Simulation summary

Calculations on CuSiO3·H2O (R-3, rhombohedral) with optB86b-vdW yield a spin moment at the Cu site of 0.60 Bohr magnetons. Calculations on NbF5 (C2/m) with GGA-PBE (remark: it relaxed far from the starting structure) yield a calculated min. direct gap of 4.95 eV.